Simulation summary

Within r2SCAN meta-GGA, monoclinic ScRu3Au [P2_1/c, no. 14] is found to have a ΔH_f of -0.33 eV/atom.
Within r2SCAN meta-GGA, cubic Lu3ZnN [Pm-3m, no. 221] is found to have a volumetric mass density of 10.25 g/cm^3, a ΔE vs. competing phases of 45 meV atom⁻¹, a crystal binding energy relative to isolated atoms of 4.80 eV/atom and a density of states at the Fermi level of 0.29 per eV per atom.